Simulation summary

Calculations on the reaction Si-N + NH3 → Si-NH2 + H-N of one molecule with one Si-N bond in non-crystalline SiCN hydrogenated to 39 at.% H (cell formula Si<sub>36</sub>N<sub>22</sub>C<sub>28</sub>H<sub>54</sub>) (at one 1.72 Å bond picked as typical, with the attacked Si bonded to 2 N and 2 C, and the leaving N to 3 Si at angles of 113° and 121° to the bond, in the product) with r²SCAN+rVV10 (remark: the glass is a bond-switching model; other bonds change too; the attacked bond doesn't fully break) yield a distance from the attacked Si to the leaving N of 1.84 Å, a distance from the attacked Si to the molecule's N of 2.10 Å, a distance from the molecule's N to the transferred H of 3.18 Å and a distance from the leaving N to the transferred H of 1.02 Å.